formula, case, theory, Ge partial atomic charge (Hirshfeld) [e], "Hirshfeld charge on each N,N'-dimethylacetamidinato ligand [e]"
gaseous Ge(Me-amd)2, "name: bis(N,N'-dimethylacetamidinato)germanium", ωB97X-D3(BJ), 0.21, -0.10